DFT results

Calculations on a Mo-on-Si substitution in 4H-silicon carbide (space group P63mc, hexagonal) (4H polytype, charge 0, spin 1, on the quasi-cubic site of Si, about C3v symmetry, nucleus: C with 4 Si at 1.88 to 1.89 Å, 4.35 Å from the atom with the most spin, mean of 6 alike) with HSE06 hybrid DFT yield a ¹³C hyperfine tensor eigenvalue with the smallest absolute value of 1.07 MHz, a principal ¹³C hyperfine coupling constant of intermediate magnitude of 1.16 MHz, a largest-magnitude principal value of the ¹³C hyperfine tensor of 2.05 MHz and a core spin-polarisation contribution to the ¹³C Fermi contact term of -0.10 MHz.